Simulation summary

KInCl3 in R3 was studied in r²SCAN+D3(BJ), where its theoretical largest gap near EF equals 2.387 eV and its theoretical electronic gap between occupied and empty levels equals 2.387 eV. A neutral Cr vacancy in CrPd5P in P4/mmm (28-atom cell) was studied in PBEsol, where its electronic density of states near the Fermi level (within about 0.4 eV) equals 0.659 states/eV per atom, its spin polarization around the Fermi energy equals 59.22 %, its M_tot per cell equals 8.853 μB and its largest single-site spin moment (m_max) equals 3.030 μB. Within AK13, ZnCd4Se2S3 in C2 is found to have an electron effective mass of 0.24 mₑ. Within SOGGA, the (0001) surface plane of Pt3Al2 in P63/mmc (slab thickness = 6.5 Å) (remark: doubtful: it includes the strain energy of another functional's geometry) is found to have a surface energy per unit area of 1.4 J/m². A substitutional platinum impurity at the cobalt site (Pt_Co) in CaRuCoSi2 in I-4m2 (on 1 of 5 sublattice sites) was studied in HSE06, where its electronic density of states near the Fermi level (within about 0.4 eV) equals 0.340 states/eV per atom. Within r2SCAN, Sr2Ag2TeSBr2 in Imma is found to have a formation enthalpy of -1.4 eV per atom. The (001) surface plane of V2Ru2Ga in Cmcm (slab thickness = 8.3 Å) was studied in HSE06, where its work function φ equals 4.8 eV. Within PBEsol, the (001) surface plane of SrAu3Sn3 in Pmmn (slab thickness = 9.5 Å) is found to have a surface energy per unit area of 0.6 J/m².